DFT results

formula	symmetry	theory	remark	energy of mixing from CaRhN and MgRhN in the P4/mmm structure [meV/atom]
CaMgRh2N2	P4/mmm	optB86b-vdW	doubtful: the cell and its end members may not have kept one structure	85.89